r2SCAN on HSE06 geometries run on baddeleyite-type HfO2, Ba_Hf–Ta_Hf, charge 0, spin 1/2, about C1 symmetry, nucleus: Hf with 7 O at 2.03 to 2.23 Å, 2.16 Å from the atom with the most spin (remark: this charge is never the stable one; the isotropic part lacks core polarization) finished: ¹⁷⁷Hf isotropic hyperfine parameter a_iso = -9.87 MHz, dipolar ¹⁷⁷Hf hyperfine coupling constant T (A∥ = a_iso + 2T) = -0.55 MHz